Computed values

We ran PET-OMat-S (machine-learned potential) on Ge substituting for As in LiFeAs [P4/nmm] (1 in 8) and found that its energy of substitution is 0.7 eV.
We ran MACE-MPA-0 (machine-learned potential) on Mn_Re in Re2C [P63/mmc] (on 1 of 16 sublattice sites) and found that its energy of substitution is 0.3 eV.
We ran PET-OMat-S (machine-learned potential) on Ga_Ge in BC8 germanium (on 1 of 32 sublattice sites) and found that its energy of substitution is 0.1 eV.
When Ti substituting for V in VWN2 [Pmm2] (1 in 8) is calculated with revPBE (remark: doubtful: it includes the strain energy of another functional's geometry), the energy of substitution is -1.3 eV.
We ran r2SCAN on Bi_Ge (next to 1 Ge and 3 Sn) in ordered Sn0.25Ge0.75 [P3m1] (on 1 of 27 sublattice sites) (remark: doubtful: it includes the strain energy of another functional's geometry) and found that its energy of substitution is 1.1 eV.
We ran PET-OMAD-S (machine-learned potential) on Al_Sn (site 1 of 2) in HfSn2SiO8 [Cmm2] (on 1 of 8 sublattice sites) and found that its energy of substitution is -2.1 eV.
We ran PBE on Zn_Cu in Na3CuO2 [R-3c] (on 1 of 4 sublattice sites) and found that its energy of substitution is 0.8 eV.
We ran r2SCAN+SOC on F_N (site 1 of 3) in Ti6CN5 [P-1] (on 1 of 10 sublattice sites) (remark: doubtful: it includes the strain energy of another functional's geometry) and found that its energy of substitution is -0.2 eV.
We ran PBEsol on Au_Cu in Cu (copper) (on 1 of 27 sublattice sites) and found that its energy of substitution is 0.0 eV.
We ran SevenNet-0 (machine-learned potential) on Bi substituting for Sb in costibite CoSbS [Pmn21] (1 in 8) and found that its energy of substitution is 0.6 eV.
When Ag_Au in AuLi3 [Fm-3m] (on 1 of 8 sublattice sites) is calculated with PW91, the energy of substitution is 1.0 eV.
When In_Sn in Ti2CSn MAX phase (at a (0001) biaxial strain of +1.6% (ordered structure's axes), site fraction 1/8) is calculated with r2SCAN+D3(BJ)+SOC (remark: doubtful: it includes the strain energy of another functional's geometry), the energy of substitution is 0.0 eV.
When As_Si (site 2 of 3) in CSi7 [R3] (on 1 of 28 sublattice sites) is calculated with RPBE (remark: doubtful: it includes the strain energy of another functional's geometry), the energy of substitution is 0.8 eV.
We ran PBE+D3(BJ) on Sb_Mo in ordered W0.5Mo0.5Se2 [P-6m2] (1-in-4 doping, with -1.6% equibiaxial strain parallel to (0001)) and found that its energy of substitution is 5.2 eV.
When P_C (site 1 of 3) in moissanite-6H (silicon carbide) (on 1 of 24 sublattice sites) is calculated with PBEsol, the energy of substitution is 2.5 eV.
When Zr_Sc in ScCd3 [P63/mmc] (on 1 of 6 sublattice sites) is calculated with PBE, the energy of substitution is 0.5 eV.